DFT results

AuBaP in I-4m2, #119 by LDA -> calculated band gap 0.00 eV